Computed values

r2SCAN+rVV10 predicts that Bi24NbSb7Se48 [P1] (remark: the magnetic order is undecided) has a largest atomic moment of 1.11 μB, a magnetisation of 0.01 T and a lead of parallel spins over the best other order of 0.0 meV per magnetic atom.